Computed values

Task: estimate the PBEsol ΔSCF on r2SCAN+rVV10 geometries result for a surface Zn atom (bonded to 3 O, and to Cl of the adsorbate; 1.3 Å below the adsorbate-free surface's top heavy atom) beside reacted SiH2Cl2 (split into ClH2Si (on O) and Cl (on Zn)) on hydroxylated (0001) surface of wurtzite ZnO with 5.6 bridging OH groups per nm² (adsorbate coverage of 0.92 per nm²) (remark: its lab check passed, but had no case like this; the slab has an unscreened polarization field; the slab's own field lowers the top's lines by roughly 0.2 eV against the substrate's; other products may be lower).
Answer: Zn 2p3/2 binding energy shift relative to the substrate peak 0.29 eV

Task: estimate the HSE06 ΔSCF on r2SCAN+rVV10 geometries result for a surface Zn atom (bonded to 4 O; 2.6 Å below the adsorbate-free surface's top heavy atom) beside intact adsorbed HF on a-InGaZnO$_{4}$ (6.9 OH/nm²) (adsorbate coverage of 0.86 per nm²) (remark: its lab check passed, but had no case like this; one small patch, and a learned potential made the glass; the surface is metastable, as it has a lower form; at best metastable, as a reacted form is lower; a bond of the surface opens).
Answer: Zn 2p3/2 binding energy shift relative to the substrate peak 0.18 eV

Task: estimate the PBEsol ΔSCF on r2SCAN+rVV10 geometries result for a Zn atom (in CH3Zn; bonded to C, and to 3 Ru of the surface) of reacted ZnMe2 (split into CH3Zn (on Ru) and CH3 (on Ru)) on (2×2)-O/Ru(0001) (0.25 ML, hcp hollow) (adsorbate coverage of 0.99 per nm²) (remark: not checked against measurements; other products may be lower).
Answer: core-level Zn 2p3/2 binding-energy shift (relative to Zn bonded to 2 C in gaseous ZnMe2, after adding the adsorbate-free surface's work function) -2.30 eV

Task: estimate the HSE06 ΔSCF on r2SCAN+rVV10 geometries result for a Zn atom (in C2H5Zn; bonded to C, and to 2 O of the surface) of the adsorbed product of the step O-H* + ZnEt2 → O-ZnEt* + C2H6 on chlorinated α-Al$_{2}$O$_{3}$(0001) slab with a terminal Cl density of 5.1 nm⁻² and a bridging OH density of 5.1 nm⁻² (adsorbate coverage of 0.73 per nm²) (remark: not checked against measurements; the product may have lower forms).
Answer: Zn 2p3/2 core-level binding-energy shift relative to Zn with 2 C neighbours in gaseous DEZ 0.57 eV